| compound | case | method | remark | result |
|---|---|---|---|---|
| GaSb (F-43m) with Al replacing 3.12% of the Ga atoms (5.5×10²⁰ cm⁻³) | periodic doping, neutral charge state, lattice vectors held at pristine r2SCAN+rVV10 values, SOC off | r²SCAN | not checked against measurements | dopant scattering potential for electrons (rms matrix element times cell volume, between states 0.89 Å⁻¹ apart and 0.14 eV from the band edge) 43 eV Å³ |
| InGaZnO4 (space group R3m) with 1.56% Br substitution on the O sublattice (7.7×10²⁰ cm⁻³) | separate Ga and Zn layers, neutral dopants (periodic supercell), site neighbored by 1 Ga and 3 Zn, pristine r2SCAN lattice, spin-orbit coupling excluded | TASK on r²SCAN geometries | not checked against measurements | dopant scattering potential for electrons (rms matrix element times cell volume, between states 0.60 Å⁻¹ apart and 1.09 eV from the band edge) 7 eV Å³ |
| Y-doped GaN (P63mc, 2.78% of Ga sites substituted, 1.2×10²¹ cm⁻³) | neutral dopants arranged periodically, fixed undoped r2SCAN cell, without spin-orbit interaction | r²SCAN | not checked against measurements | dopant scattering potential for electrons (rms matrix element times cell volume, between states 0.61 Å⁻¹ apart and 1.21 eV from the band edge) 27 eV Å³ |
| Sn_Ti-doped TiO2 anatase (I41/amd) at 6.25% Ti-site occupancy (1.8×10^21 cm^-3) | neutral dopants arranged periodically, fixed undoped r2SCAN cell, without spin-orbit interaction | LAK on r²SCAN geometries | not checked against measurements | dopant scattering potential for electrons (rms matrix element times cell volume, between states 0.66 Å⁻¹ apart and 0.12 eV from the band edge) 54 eV Å³ |